1. gas-phase reaction Ti(OMe)4(PMe3) → Ti(OMe)4 + PMe3: ωB97M-V//PBE0-D3(BJ) (remark: not checked against measurements) DH_298 (bond dissociation enthalpy) 34.1 kJ/mol, Gibbs energy change on reaction at 298 K and 1 bar -16 kJ/mol, Gibbs energy change on reaction at 500 K and 1 bar -49 kJ/mol, Gibbs energy change on reaction at 700 K and 1 bar -82 kJ/mol
2. the gas-phase dissociative ionization e⁻ + Zr(OtBu)3 → Zr(OtBu)2⁺ + OtBu + 2 e⁻: B2GP-PLYP-D3(BJ)//ωB97X-D3(BJ) (remark: not checked against measurements) thermochemical threshold E_th(0 K) 10.82 eV
3. (100)-cut slab of B1-AlN (Fm-3m) with 8 cationic layers and vacuum on both sides, without adsorbed species: HSE06 on r2SCAN+rVV10 geometries (remark: not checked against measurements; the k-mesh can miss a band edge) ionisation energy (mean of both faces) 5.33 eV, mean of the top- and bottom-surface EAs 0.99 eV, calculated bandgap energy (counting any surface states) 4.34 eV
4. wurtzite Al0.67Sc0.33N co-doped with Be on 8.33% of cation sites and O on 8.33% of anion sites, σ = 0, single SQS configuration, Al28Sc16Be4N44O4: r2SCAN+rVV10 average Born effective charge of Al perpendicular to the c axis 2.62 e, average cc component of the Born effective charge tensor of Al 2.74 e, average Born effective charge of Sc perpendicular to the c axis 3.02 e, average cc component of the Born effective charge tensor of Sc 3.34 e, average Born effective charge of Be perpendicular to the c axis 1.85 e, average cc component of the Born effective charge tensor of Be 1.90 e
5. bare Co(0001) surface, Cl atom (in Cl2MoO; bonded to Mo) of reacted MoOCl4 (split into Cl2MoO (on Co) and 2 × Cl (on Co)), surface concentration Γ = 1.19 nm⁻²: r2SCAN ΔSCF on r2SCAN+rVV10 geometries (remark: its lab check passed, but had no case like this; other products may be lower) Cl 2p3/2 binding energy (referenced to the Fermi level, calibrated to one measured line) 198.21 eV
6. Ge2 Ni1 (space group Cmce), r²SCAN geometry, cell setting with c < b < a: DFT-PBEsol average Fermi velocity 6.92 ×10⁵ m/s
7. H3 Ni1 Zr1 (space group Cmcm), at the r2SCAN equilibrium geometry, lattice constants ordered a < c < b: LAK + Boltzmann transport with a constant mean free path (remark: not checked against measurements) transverse ordinary magnetoresistance Δρ/ρ_0 (three-axis mean, B × mean free path = 100 T·nm) 0.58 %, transverse ordinary magnetoresistance Δρ/ρ_0 (three-axis mean, B × mean free path = 1000 T·nm) 20 %, ordinary (orbital) longitudinal magnetoresistance averaged over three axes at a field–mean-free-path product of 100 T nm 0.16 %, ordinary (orbital) longitudinal magnetoresistance averaged over three axes at a field–mean-free-path product of 1000 T nm 5.6 %
8. 180° domain wall parallel to (31-40) in AlP (wurtzite, P6_3mc), an IDB* broken by a kink at every 3.5 cells, which steps forward by shifting these kinks along, with both directions across the polar axis strained by -3%: r2SCAN+rVV10 mean Al bond length inside a domain 2.334 Å, average length of the bonds formed by Al at the domain boundary 2.324 Å, mean bond length of Al at the moving wall's transition state 2.321 Å
9. the aqueous cleavage of the Si-C bond of Si(OH)3-CH2CH2SiH3 (a cluster model of SiC or SiCO) by HF, 3 further explicit waters, etchant at 1 mol/L, an alternative to the lowest path found, associative path: ωB97M-V/SMD//B3LYP-D4 (remark: this method missed its lab check) Gibbs energy of activation at 25 °C taken as the largest increase from the reactants or any preceding minimum 169.1 kJ/mol
10. InGaZnO4 with an amorphous structure, O atom (bonded to 2 In and 1 Ga; 3.68 Å from the defect) at interstitial H (charge +1; as a hydroxyl; nearest metals Zn at 2.4 Å, In at 2.7 Å, In at 2.9 Å, Zn at 2.9 Å and In at 2.9 Å): HSE06 on r2SCAN geometries (remark: such values missed their lab check; a learned potential made the glass; includes a lasting rearrangement of the glass) ¹⁷O quadrupolar coupling constant C_Q 5.24 MHz
11. gaseous triisopropoxooxovanadium (VO(OiPr)3), V atom (bonded to 4 O), isolated molecule: RPBE ΔSCF on r2SCAN+rVV10 geometries (remark: its lab check passed, but lacked some of these elements; less sure for a transition metal in a compound) V 2p3/2 binding energy shift vs. gaseous VOCl3 (reference V bonded to O and 3 Cl) -2.06 eV
12. (H2)_i in a-GaZnO (Ga:Zn = 1:5), averaged over sites bordering voids: DD-PBE0 + transition-state theory with r2SCAN prefactors (remark: a learned potential made the glass; not checked against measurements) log10 of the lowest-barrier hop rate per second, H2 → H on metal + hydroxyl, charge 0, 100 °C 5.3, log10 of the lowest-barrier hop rate per second, H2 → H on metal + hydroxyl, charge 0, 250 °C 7.2, log10 of the lowest-barrier hop rate per second, H2 → H on metal + hydroxyl, charge 0, 400 °C 8.2
13. the aqueous reaction H2O2 + SiF3(SiH2OH) → H2O + SiF3(OSiH2OH), undissociated molecules at 1 mol/L in pure water, no explicit solvent: LC-ωPBE-D3(BJ)/SMD//B3LYP-D4 (remark: checked against only a few measurements) ΔG at 25 °C -559.6 kJ/mol
14. the gas-phase dissociative ionization e⁻ + MnCpF → MnCp + F⁺ + 2 e⁻: r2SCAN-D4//ωB97X-D3(BJ) (remark: not checked against measurements) thermochemical threshold E_th(0 K) 22.91 eV
15. CdI2-type VI2: r2SCAN+rVV10//rev-vdW-DF2 (remark: not checked against measurements; open d shells are described poorly without a U) enthalpy of formation at 298 K from solid V and I2 gas at 1 bar (harmonic approximation) -1.115 eV per atom
16. bis(1-dimethylamino-2-propoxo)copper adsorbed on bare Cu(111), associative (non-dissociative) adsorption at 0.67 nm⁻²: rev-vdW-DF2 (remark: the same calculation in r2SCAN+rVV10 missed its lab check; partly dissociated, with a bond stretched by over 18%) ΔE_ads (negative means binding) -2.38 eV
17. dissociative electron attachment to gas-phase Al(NCO)3 forming NCO⁻ and Al(NCO)2: CCSD(T)//ωB97X-D3(BJ) (remark: not checked against measurements) thermochemical threshold E_th(0 K) 1.77 eV
18. amorphous In-Ga-Zn oxide (In:Ga:Zn = 1:3:6), O atom (neighbours Ga at 1.82 Å (which has 3 O), Zn at 1.88 Å (3 O), Zn at 1.94 Å (4 O); 3.16 Å from the defect) at an O vacancy holding one H (charge 0; as H on metal; the missing O was bonded to 1 Ga and 3 Zn; nearest metals Ga at 1.8 Å, Zn at 1.9 Å, Zn at 2.4 Å, Zn at 2.7 Å and Ga at 2.9 Å): LAK on r2SCAN geometries (remark: a learned potential made the glass; it may ionize in a larger cell; this form is never the stable one in HSE06) s-orbital spin population in the atom's PAW sphere 0.009 electrons, atomic p spin population (PAW sphere) 0.073 electrons
19. Mo4 adsorbed on NH2-terminated α-cristobalite SiO2(101) with 4.9 groups per nm², prior to any reaction with the substrate: r2SCAN+rVV10 (remark: this method missed its lab check; may include a change of the surface itself; the surface is metastable, as it has a lower form) energy of the heaped or upright form less the flat-lying form -0.44 eV
20. gas-phase dissociative electron attachment e⁻ + SnMeF2 → SnMeF + F⁻: r2SCAN-D4//ωB97X-D3(BJ) (remark: not checked against measurements) thermochemical threshold E_th(0 K) 0.49 eV
21. gas-phase dissociative electron attachment e⁻ + ZnEt(SMe) → Zn(SMe)⁻ + C2H5: PBE0-D3(BJ)//ωB97X-D3(BJ) (remark: not checked against measurements) thermochemical threshold E_th(0 K) 1.12 eV
22. 6R-CaGe2 (space group R-3m), r2SCAN structure: LAK ρλ along the a axis at constant λ 121 ×10⁻¹⁶ Ω m², resistivity–mean free path product for transport along c, constant-λ approximation 197 ×10⁻¹⁶ Ω m², ρλ product (constant mean free path, from the direction-averaged conductivity) 139 ×10⁻¹⁶ Ω m²
23. H-covered Si(001)-2×1, with one C atom just under the site, reaction Ge2H6(g) + H* → GeH3* + GeH4(g) (exchange with a surface group; the molecule's Ge atom gives one of its own H atoms to the leaving group, and takes the surface's) at a surface Si atom, 2.36 nm² cell: r2SCAN+rVV10 change in activation energy on including ZPE, with the adsorbed state as the initial state -0.09 eV, zero-point vibrational contribution to the energy of the activated complex, relative to the separated reactants -0.07 eV, ZPE shift of the initial-state adsorption energy (before reaction) 0.03 eV, zero-point energy correction to the reaction energy from the separated reactants to the separated products -0.02 eV
24. (010) surface of NiSi (indexed in Pnma with b as the shortest axis), initially clean, following adsorption of 0.9 iodine atoms per nm², surface area of 1.13 nm² per cell: r2SCAN+rVV10 (remark: the starting surface has a lower form) number of back bonds broken in the simulation cell 0.0
25. near-interfacial V_O defect containing 2 added Cl atoms, a-Al2O3 on a-InGaZnO4, 0.2 Å into the a-InGaZnO4 from interface 1: DFT-HSE06 (remark: one site in one model; a lower structure may be missing; not checked against measurements) binding energy of 2 Cl relative to free atoms (positive = bound), in charge state +2 before and after 2.02 eV, total energy gain from adding 2 free Cl atoms, with the Fermi level at the top of the valence band of amorphous InGaZnO4 2.02 eV, E_b relative to 2 free Cl atoms (positive if bound), E_F at midgap of a-InGaZnO4 2.02 eV, −ΔE for the capture of 2 free Cl atoms, E_F at the CBM of a-InGaZnO4 4.20 eV
26. H3PO4-induced splitting of Si(OH)3-OSiH3 (SiO2 model cluster) at its Si–O bond with H3O⁺ as co-reactant under aqueous conditions, reactants plus 3 explicit H2O, preformed etchant complex conc. 1 M, associative mechanism: PBE0-D3(BJ)/SMD//B3LYP-D4 (remark: this method missed its lab check) relative free energy of the product complex (PC) at 25 °C, with the sum of the isolated reactants set to zero 22.5 kJ/mol
27. Mn substituting for Hf at the 180° domain wall on (010) in ferroelectric orthorhombic (Pca2_1) Hf0.5Zr0.5O2, Pbca-like DW, reversed tetragonal mode, in-register polar layers, c-layered cations, q = 0, defect at nonpolar parent position (0, 0, 0), A_DW = 53 Å² per defect, DW motion via the through-cation-plane O path: PBEsol on r2SCAN+rVV10 geometries (remark: not checked against measurements) ΔE‡ of the domain-wall step through the defect, easier direction 0.651 eV, energy barrier for the domain wall to step through the defect in the harder direction 0.888 eV, overall energy barrier for the domain wall to pass the defect, easier direction 0.964 eV, maximum cumulative energy rise as the domain wall passes the defect, harder direction 0.964 eV, domain-wall motion barrier without the defect, for the same wall area 0.729 eV
28. all-amorphous HfO2-on-InGaZn4O7 stack, Ga atom (bonded to 3 O at 1.80 to 1.87 Å and 1 F at 1.91 Å; bonded to the added F; 0.4 Å into the amorphous InGaZn4O7 from the interface) at an O vacancy with added F (charge +1; 0.3 Å into the amorphous InGaZn4O7 from the interface) in a stack: PBEsol ΔSCF on HSE06 geometries (remark: atoms' shifts narrowly missed their lab check; one small model of the interface) ΔBE (Ga 2p, same atom, with defect minus without) 0.58 eV, Ga 2p core-level shift in the initial-state approximation, with respect to the same atom in the absence of the defect 0.52 eV, final-state relaxation contribution to the Ga 2p BE shift vs. the same atom with no defect 0.06 eV
29. reaction of adsorbed cyclo[CCHCHCHCHCH] with adsorbed O to adsorbed cyclo[CCCHCHCHCH] and OH on Ir(211): rev-vdW-DF2 C-H separation at the saddle point for the dissociating bond 1.45 Å, hydrogen-oxygen distance in the activated complex (bond being formed) 1.27 Å, magnitude of the imaginary frequency at the transition state in the rigid-slab approximation 1621 cm^-1, q_Bader(ads) at the TS -0.91 e, ZPE difference between transition state and initial state -0.18 eV
30. an isolated pair of neutral Zn and Y atoms, lowest electronic state found: scalar-relativistic r2SCAN ε_HOMO(R = 1.2 Å) -3.10 eV, ε_HOMO(R = 1.3 Å) -3.24 eV, ε_HOMO(R = 1.4 Å) -3.37 eV, ε_HOMO(R = 1.5 Å) -3.47 eV, ε_HOMO(R = 1.6 Å) -3.56 eV, ε_HOMO(R = 1.8 Å) -3.57 eV
31. bare Mo(110), surface Mo atom (bonded to H and 10 Mo; level with the adsorbate-free surface's top heavy atom; one of 4 alike) beside reacted SiH2I2 (split into Si (on Mo), 2 × H (on Mo) and 2 × I (on Mo)), coverage 0.89 per nm²: r2SCAN on r2SCAN+rVV10 geometries (remark: other products may be lower) atoms-in-molecules (AIM) charge on Mo in the ground state 0.14 e, Q_Bader of Mo (final state, incl. core-hole charge) -0.30 e, initial-state ΔBE(Mo 3d5/2) range across like atoms (max − min) 0.07 eV
32. clean Si(001)-2×1 terminated by a monolayer of As, reaction C (adatom) + As (top layer) → C (top layer) + As (adatom) (incorporation of an adatom), A = 2.36 nm² per surface cell: RPBE//r2SCAN+rVV10 (remark: not checked against measurements) ΔE_inc (negative if favourable) -0.74 eV